HSE06 hybrid DFT gives Ge3As3Te2 [R-3m, No. 166] a computed band gap of 0.00 eV.

HSE06 hybrid DFT gives GaOI [Pca2_1, No. 29] a computed band gap of 1.89 eV.